DFT results

compound; symmetry; functional; result; measured
AlPO4 (aluminum phosphate); C2; HSE06; "calculated direct band gap 7.48 eV; calculated Eg^SOC 7.43 eV"; AlPO4 (phase not stated): optical gap 8.1 eV
Zr4FeRh; I422; r2SCAN; "Zr 4d orbital occupancy per atom 3.1; occupied Zr 4d band centre relative to EF -1.57 eV; Fe 3d orbital occupancy per atom 6.7; occupied Fe 3d band centre relative to EF -2.64 eV; Rh 4d orbital occupancy per atom 8.3; occupied Rh 4d band centre relative to EF -3.19 eV"; -